Computed values

α-aluminium oxide, Hf_Al, direction-averaged, q = -1, n_def = 1e20 cm⁻³, carrier-phonon scattering not included by PBEsol (partly with r2SCAN force constants) + T-matrix and Boltzmann transport (remark: the same calculation in r2SCAN missed its lab check on dopants that give free carriers; the defect's scattering is probably a little low; may not be converged in the phonon mesh) -> κL (300 K, defect IFC perturbation only) 26.5 W/mK
zinc-blende Ge0.5Si0.5, F_i, ordered host, defect in charge state +1, excluding free-carrier scattering by r2SCAN + T-matrix and Boltzmann transport (remark: this method missed its lab check on dopants that give free carriers; the real, disordered material conducts heat much less well; rough, as an atom is too loosely held to be harmonic; its structure depends on the supercell's size) -> kL (300 K, defect conc. 1e17 cm⁻³) 127 W/mK, phonon heat conductivity for 1 × 10¹⁸ defects per cubic centimetre at 300 K 124 W/mK, lattice thermal conductivity at 300 K for a defect concentration of 1 × 10¹⁹ cm⁻³ 109 W/mK, lattice thermal conductivity κL (300 K, 1e20 defects/cm³) 60.9 W/mK, lattice thermal conductivity (LTC) with 1 × 10^21 defects/cm^3 at T = 300 K 18.9 W/mK